Calculated properties

Crystal; System; Method; Remark; Relative energy vs. the P3m1 polymorph [meV atom⁻¹]
4H-SiC; starting from the P63mc structure; r²SCAN+rVV10; doubtful: it includes the strain energy of another functional's geometry; -0.09